First-principles data

formula, space group, theory, remark, result
PdIn₄Sb, "C2/m, no. 12", HSE06, -, theoretical band gap 0.00 eV
RbBeSb, "P6̄m2, no. 187", PET-OMAD-S (machine-learned potential), -, formation energy -0.20 eV/atom
CdLa₂SiO₆, "R3̄, no. 148", GGA-PBEsol, doubtful, hole mass (harmonic mean over directions) 2.012 m_e
ordered Ge₀.₆Sn₀.₄Se₀.₈Te₀.₂, "R3m, no. 160", r²SCAN, -, volume 26.3 Å³/atom